compound, symmetry, method, remark, calculated band gap [eV]
chalcopyrite BeSnAs2, -, G0W0 with spin-orbit coupling, -, 1.40
Sn5Te4S, R3m, hybrid DFT (HSE06), without spin-orbit coupling, 0.17
Pt3Bi4Te2, P31m, r²SCAN+rVV10, -, 0.00
AgMg2InTe4, "I-42m, tetragonal", DD-RSH-CAM with spin-orbit coupling, -, 2.27
Ag2HgGeSe4, "I-4, tetragonal", hybrid DFT (HSE06), -, 0.81
HgZnSeS, "R3m, rhombohedral", HSE06 with spin-orbit coupling, -, 1.18
Ba3Sn2, "P4/mbm, tetragonal", hybrid DFT (HSE06), -, 0.00
Rb2CrO3, "C2/c, monoclinic", hybrid DFT (HSE06), -, 3.44
CsMgGaF6, "Imma, orthorhombic", r²SCAN+rVV10, -, 6.80
Ba3Ta2O7, "I4/mmm, tetragonal", DFT (r2SCAN), -, 0.00
Rh3Te2, "Cmcm, orthorhombic", vdW-DF3-opt2, -, 0.00
PtBe, "Pm-3m, cubic", DFT (r2SCAN), -, 0.00